Within GGA-PBEsol, TiBiFe₂O₆ (space group R3, #146) (+1.6% [11̄00] uniaxial strain) (remark: not the ground state) is found to have a magnetic moment of 0.90 μB per atom.

Within r²SCAN, PVO₄ (space group Cmmm, #65) (remark: not the ground state) is found to have a magnetic moment of 0.33 μB per atom.

Within GGA-PBE, MgFeO2 (space group Pmmm) is found to have a magnetic moment of 0.00 μB per atom.

Pb₂WReO₆ (space group Fm3̄m, #225) was studied in SCAN, where its magnetic moment equals 0.11 μB per atom.

Within GGA-PBE, Y₃Ni₃Ga₈ (space group Cm, #8) is found to have a magnetic moment of 0.00 μB per atom.

Within r²SCAN, MgVHg₆ (space group P6̄m2, #187) is found to have a magnetic moment of 0.43 μB per atom.

Within GGA-PBEsol, CoCu (space group P63/mmc) (+1.5% biaxial strain in the (0001) plane) is found to have a magnetic moment of 0.77 μB per atom.

Within GGA-PBEsol, Co₃Ni₄Cu (space group P3m1, #156) (biaxially strained by -3% in the (101̄0) plane, cell otherwise fixed) is found to have a magnetic moment of 0.91 μB per atom.

Within HSEsol, cubic SrRuO3 (space group Pm-3m) (at 5 GPa) is found to have a magnetic moment of 0.43 μB per atom. When SrRuO3 (perovskite) at ambient pressure is measured, the saturation moment per atom is 0.32 μB (approximate, ground state).

A freestanding sheet of vanadyl molybdate (VMoO₅) (uniaxially strained in-plane by +2%, normal to a shortest lattice vector, remaining dimensions unchanged) was studied in GGA-PBEsol (remark: doubtful), where its magnetic moment equals 0.09 μB per atom.

V₄GaTe₈ (space group F4̄3m, #216) was studied in GGA-PBEsol, where its magnetic moment equals 0.38 μB per atom.

Within GGA-PBEsol, nickel oxide (NiO) (space group R3̄m, #166) (+1.2% [0001] uniaxial strain) is found to have a magnetic moment of 0.00 μB per atom.

Ce₂CuS₄ (space group I4/mmm, #139) (cell parameters taken from Gd₂CuS₄) was studied in GGA-PBEsol, where its magnetic moment equals 0.22 μB per atom.

Within GGA-PBE, KTiPBr (space group R3m, #160) is found to have a magnetic moment of 0.25 μB per atom.

Within LDA, Fe₇Pt (space group Im3̄m, #229) (cell parameters taken from Fe₇Co) (remark: doubtful) is found to have a magnetic moment of 1.82 μB per atom.

Within GGA-PBEsol, ScBiFe₂O₆ (space group R3, #146) (biaxially strained by +4.5% in the (0001) plane, cell otherwise fixed) (remark: doubtful: the run may have ended in a false, metastable or unconverged electronic or spin state) is found to have a magnetic moment of 0.98 μB per atom.